Calculated properties

Task: estimate the r²SCAN result for orthorhombic BiInO$_3$ in Pna2$_1$.
Answer: electron mass in the lightest direction 0.81 mₑ, electron mass in the heaviest direction 2.21 mₑ, electrons' distance to the next band at their edge 0.14 eV, electrons' least distance to the next band, among the states near their edge 0.00 eV, distance from the electrons' edge to the other spin's 0.00 eV and hole mass in the lightest direction 2.28 mₑ

Q: What does r²SCAN+rVV10 give for orthorhombic BaCuScTe$_3$ in Cmcm?
A: The density is 6.00 g/cm³, the energy above competing phases is -27 meV/atom and the cohesive energy is 4.36 eV/atom.

Task: estimate the r²SCAN result for hexagonal VMnSi$_4$ in P6$_4$22.
Answer: shear modulus 165 GPa and Young's modulus 391 GPa

Q: What does HSE06 give for trigonal ordered WTe$_{1.5}$Se$_{0.5}$ in P3m1?
A: The calculated least direct gap is 1.18 eV and the calculated band gap with spin-orbit coupling is 0.85 eV.

Q: What does r²SCAN give for Ti6V2C3N4 in I4/mmm?
A: The magnetic moment is 0.00 μB/atom.

Task: estimate the r²SCAN+rVV10 result for orthorhombic Bi$_3$GaO$_6$ in Cmc2$_1$.
Answer: magnetic moment 0.00 μB/atom

Q: What does r²SCAN+rVV10 give for rhombohedral Ge$_5$O(AsO$_4$)$_6$ in R$\bar{3}$?
A: The volume is 13.9 Å³/atom.

Task: estimate the r²SCAN result for the trigonal La$_5$Pt$_2$Bi$_5$(01$\bar{1}$4) surface in P$\bar{3}$m1.
Answer: adsorption energy of whole H2 in r2SCAN -0.14 eV

Q: What does HSE06 give for rhombohedral CuZr$_2$N$_3$ in R$\bar{3}$m?
A: The calculated least direct gap is 2.55 eV and the calculated band gap with spin-orbit coupling is 2.35 eV.

Q: What does r²SCAN give for orthorhombic MnFeOs$_2$ in Ama2?
A: The volume is 13.2 Å³/atom.

Task: estimate the r²SCAN+rVV10 result for a neutral Te vacancy in NaBaSr2GaSbAsTe2 in P21/c (Te-rich).
Answer: formation energy 4.55 eV

Task: estimate the r²SCAN result for tetragonal Er$_4$Lu$_3$Pd$_4$ in I4/mmm (remark: 4f moments left out).
Answer: largest atomic moment 0.07 μB, magnetisation 0.00 T, size of the spin polarisation at Fermi level 0.00 % and lead of parallel spins over the best other order -29 meV per magnetic atom

Q: What does r²SCAN give for the (010) surface of Mg2Zn5O7 in Cc (remark: on (010), nearest to O and Zn)?
A: The barrier to splitting gaseous H2 in r2SCAN is 0.03 eV, the barrier to splitting adsorbed H2 in r2SCAN is 0.23 eV and the transition-state energy for splitting H2 in r2SCAN is 0.03 eV.

Q: What does r²SCAN+rVV10 give for hexagonal Rb$_2$Hf$_3$Te$_7$ in P6$_3$/m?
A: The density is 5.91 g/cm³, the energy above competing phases is 20 meV/atom and the cohesive energy is 4.33 eV/atom.

Task: estimate the r²SCAN+rVV10 result for AgGaP2S6 in C2.
Answer: magnetic moment 0.00 μB/atom

Task: estimate the r²SCAN+rVV10 result for orthorhombic Ba$_2$ZnSe$_3$ in Pnma.
Answer: shear modulus 24 GPa and Young's modulus 61 GPa

Q: What does r²SCAN+rVV10 give for the orthorhombic SrSn$_2$Bi(021) surface in Cmcm?
A: The work function is 3.94 eV.

Q: What does r²SCAN give for tetragonal FePt$_2$ in I4/mmm?
A: The formation energy is -0.31 eV/atom.

Q: What does r²SCAN give for tetragonal Hf$_3$O$_4$(CO$_4$) in I$\bar{4}$2m?
A: The density is 9.32 g/cm³, the energy above competing phases is 200 meV/atom and the cohesive energy is 7.11 eV/atom.

Task: estimate the r²SCAN+rVV10 result for the rhombohedral Th$_2$CSb(10$\bar{1}$4) surface in R$\bar{3}$m.
Answer: work function 3.30 eV

Task: estimate the r²SCAN result for the (010) surface of Sr2BeTiO5 in Imma.
Answer: ionization potential 5.28 eV

Task: estimate the PET-MAD, by classical dynamics result for hexagonal CsBa$_{11}$Th$_4$Au$_{24}$Zn$_8$ in P6/mmm (temperature: 1200).
Answer: mean linear thermal expansion from 300 K to 1200 K in dynamics under a universal potential 17.2 10⁻⁶/K

Q: What does r²SCAN+U give for rhombohedral MnFeMoSb$_2$(PO$_4$)$_6$ in R3 (remark: the magnetic order is undecided)?
A: The magnetic moment is 0.09 μB/atom.

Q: What does r²SCAN+rVV10 give for NaMoSeS in P-1?
A: The bulk modulus is 79 GPa.